Simulation summary

Task: estimate the DFT (PBE) result for ZrGeO<sub>4</sub> in Pmn2<sub>1</sub>.
Answer: mean electron effective mass 0.38 electron masses

Task: estimate the r2SCAN meta-GGA result for the indium gallium yttrium nitride In<sub>2</sub>GaYN<sub>4</sub> in Pm.
Answer: mean electron effective mass 0.14 electron masses

Task: estimate the PW91 result for a sheet of YTeI.
Answer: mean electron effective mass 0.70 electron masses

Q: What does DFT (PBE) give for Ba<sub>2</sub>NF in P-3m1 (biaxial ε<sub>∥</sub> = +1.5%, (0001) plane) (remark: doubtful)?
A: The mean electron effective mass is 0.32 electron masses.